Calculated properties

Task: estimate the HSE06+D3(BJ) result for a 2D sheet of Al₂NCl (+3% equibiaxial in-plane strain).
Answer: calculated direct gap E_g,dir 3.711 eV

Q: What does MACE-MPA-0 (machine-learned potential) give for tetragonal GeSc₂S₄ (I-4m2)?
A: The frequency of the lowest Γ-point optical mode (negative values denote imaginary frequencies) is -59.88 cm^-1.

Q: What does DFT-PBEsol give for tetragonal Ti₂ZrC₃ (I4/mmm) (lattice fixed to that of Ti₂VC₃)?
A: The mean nearest-neighbour distance is 2.050 angstrom and the mean Zr-site bond distance (CN = 6) is 2.138 angstrom.

Task: estimate the DFT-r2SCAN result for Al2CO (Ima2) (remark: doubtful: the gap is so narrow that the bands may be inverted).
Answer: CBM effective mass 0.24 m₀

Task: estimate the PBE0@PBE result for tetragonal Ca₂ZnO₂Cl₂ (I4/mmm) (at p = 15 GPa).
Answer: calculated direct gap E_g,dir 6.268 eV

Q: What does DFT-PBE give for tetragonal ordered Cd₀.₅Zn₀.₅O (P-4m2)?
A: The c44 is 39.84 GPa, the Poisson's ratio (Voigt–Reuss–Hill average) is 0.385, the polycrystalline longitudinal sound velocity is 4.897 km/s, the polycrystalline transverse sound velocity is 2.115 km/s and the Debye temperature derived from elastic moduli is 292.2 K.

Q: What does DFT-PBEsol give for CuAgB2C2 (P-3m1)?
A: The N(E) within ~0.2 eV of E_F is 0.172 states/eV per atom.

Q: What does DFT-PBEsol give for rhombohedral ordered MgS₀.₂Te₀.₈ (R3m)?
A: The CBM effective mass is 0.23 m₀.

Task: estimate the SevenNet-0 (machine-learned potential) result for rhombohedral PbSiF₆ (lead fluosilicate) (R-3) ((10-10) biaxial strain, ε = +1%).
Answer: ΔE vs. the undeformed cell 0.330 meV atom⁻¹ and average in-plane stress (σ_xx + σ_yy)/2 (tensile > 0) 0.341 GPa

Q: What does RPBE give for Ti2SiGe (C2/m) (-3.6% biaxial strain in the (010) plane, other dimensions held)?
A: The N(E) within ~0.2 eV of E_F is 0.466 states/eV per atom.

Q: What does WC give for hexagonal Zn₃SeTe₂ (P6₃mc) (remark: doubtful: it includes the strain energy of another functional's geometry)?
A: The E_form is -0.5 eV/atom.

Task: estimate the SCAN result for willemite-II trisilicon tetranitride (under biaxial strain of -1.5% in the (111) plane, other dimensions fixed).
Answer: ΔE vs. the undeformed cell 10.28 meV atom⁻¹ and average in-plane stress (σ_xx + σ_yy)/2 (tensile > 0) -11.22 GPa